Calculated properties

r²SCAN predicts that Cu3NbSe3S in R3m has an ordinary refractive index of 2.608 and a refractive index for polarisation parallel to the c-axis of 2.581. r2SCAN and r2SCAN+rVV10 predicts that CuGaI4 in I-4 has an ordinary refractive index of 2.170 and a refractive index for polarisation parallel to the c-axis of 2.275. r2SCAN and r2SCAN+rVV10 gives KP (potassium monophosphide) in P212121 a n (E ∥ a) of 2.798, a refractive index for light polarized along the b axis of 2.162 and a refractive index for polarisation parallel to the c-axis of 2.151. r²SCAN predicts that Mg2ZnTe3 in Cc has a refractive index for light polarized at θ = 69° from z and φ = 0° from x of 2.395, a refractive index for light polarized along the b axis of 2.395 and a refractive index for light polarized at θ = 21° from z and φ = 180° from x of 2.409. r2SCAN and r2SCAN+rVV10 predicts that Pb5I2F8 in R3m has an ordinary refractive index of 2.090 and a refractive index for polarisation parallel to the c-axis of 2.124. r²SCAN predicts that Ca4DyO(BO3)3 in Cm has a refractive index for light polarized at θ = 27° from z and φ = 180° from x of 1.718, a refractive index for light polarized along the b axis of 1.748 and a refractive index for light polarized at θ = 63° from z and φ = 0° from x of 1.755. r²SCAN gives ZnAlON in Pca21 a n (E ∥ a) of 2.106, a refractive index for light polarized along the b axis of 1.936 and a refractive index for polarisation parallel to the c-axis of 2.124. r2SCAN and r2SCAN+rVV10 gives CdZn4Te5 in P3m1 an ordinary refractive index of 2.745 and a refractive index for polarisation parallel to the c-axis of 2.788. r2SCAN and r2SCAN+rVV10 gives MgCd4Te5 in R3m an ordinary refractive index of 2.632 and a refractive index for polarisation parallel to the c-axis of 2.607. r²SCAN gives Cs2Te3 in Cmc21 a n (E ∥ a) of 3.222, a refractive index for light polarized along the b axis of 2.007 and a refractive index for polarisation parallel to the c-axis of 2.840. r²SCAN gives LaSiBO5 stillwellite in P31 an ordinary refractive index of 1.803 and a refractive index for polarisation parallel to the c-axis of 1.818. r2SCAN and r2SCAN+U predicts that CoAl3O6 in R3 has an ordinary refractive index of 2.037 and a refractive index for polarisation parallel to the c-axis of 2.034. r²SCAN predicts that C4H14Cl2NO8Sm in P21 has a refractive index for light polarized along the b axis of 1.571, a refractive index for light polarized at θ = 76° from z and φ = 0° from x of 1.594 and a refractive index for light polarized at θ = 14° from z and φ = 180° from x of 1.623. r²SCAN gives KNdSiS4 in P21 a refractive index for light polarized at θ = 3° from z and φ = 0° from x of 1.940, a refractive index for light polarized along the b axis of 2.142 and a refractive index for light polarized at θ = 87° from z and φ = 180° from x of 2.198. r²SCAN gives NaYMgWO6 in P21 a refractive index for light polarized at θ = 4° from z and φ = 180° from x of 1.945, a refractive index for light polarized at θ = 86° from z and φ = 0° from x of 1.998 and a refractive index for light polarized along the b axis of 2.009. r²SCAN predicts that Ag2InBS4 in I-4 has an ordinary refractive index of 2.625 and a refractive index for polarisation parallel to the c-axis of 2.589.